Computed values

rhombohedral LaAlO3 in R-3c was studied in HSE06, where its computed minimum direct band gap equals 5.52 eV, its computed E_gap with SO coupling equals 5.48 eV, its mass density equals 6.55 g/cm3 and its E_hull (compound itself excluded from the hull) equals -44 meV/atom. In experiments on it, the band gap is 5.6 eV (perovskite) and the density is 6.532 g/cm³ (perovskite, from unit-cell volume).

Within r2SCAN, Ni3Ga2Ge in P-6m2 (spin-orbit: if heavy) is found to have a minimum over directions of the phonon-limited resistivity ρ at 300 K (r2SCAN, with SOC correction if any) of 4.08 uOhm cm, a ρ_max/ρ_min over directions (r2SCAN, SOC-corrected where applicable) of 7.49, a phonon-limited resistivity at 77 K from the Ziman formula (r2SCAN, including any spin-orbit correction) of 1.38 uOhm cm, a temperature coefficient of the phonon-limited resistivity at 300 K (r2SCAN, with any spin-orbit correction) of 0.368 % per K, a Drude relaxation time at 300 K (r2SCAN, with any spin-orbit correction) of 18.6 fs and a ħω_p (r2SCAN, incl. any SOC correction) of 5.22 eV.